Q: What does harmonic transition-state theory on rev-vdW-DF2 give for the reaction Si(CH3)(OC(CF3)(CHC(CF3)(O)))* → SiOC(CF3)(CHC(CF3)(O))* + CH3* on Ru(0001) (remark: this method missed its lab check on barriers)?
A: The log₁₀ of the forward rate constant kf (s⁻¹) at 200 °C is 1.3, the log₁₀ of the forward rate constant kf (s⁻¹) at 300 °C is 3.3, the log₁₀ of the forward rate constant kf (s⁻¹) at 400 °C is 4.6 and the log10 kb (s⁻¹ per site, unit coverages) at 300 °C is 5.8.

Q: What does harmonic transition-state theory on optB88-vdW//rev-vdW-DF2 give for the reaction Mo(CH2CHCH2)Cp(CO)2* + O* → Mo(cyclo[CCHCHCHCH])(CH2CHCH2)(CO)2* + OH* on Mo(111) (remark: the same calculation in rev-vdW-DF2 missed its lab check on barriers; a lower minimum lies just before the saddle)?
A: The 200 °C forward rate constant per site at unit coverages, log10(k/s⁻¹) is 10.1, the 300 °C forward rate constant per site at unit coverages, log10(k/s⁻¹) is 10.6 and the 400 °C forward rate constant per site at unit coverages, log10(k/s⁻¹) is 10.9.